Within HSE06, BeAsP in No. 92 is found to have a V/N of 17.9 Å3/atom.